With r2SCAN, we obtain for the point defect Pt(C) in 4H-SiC (neutral defect on a quasi-cubic C site of the 4H lattice) an on-site force constant of Pt (softest direction) of 20.7 eV/Å², an on-site force constant of Pt (intermediate direction) of 20.7 eV/Å² and an on-site force constant of Pt (stiffest direction) of 26.7 eV/Å².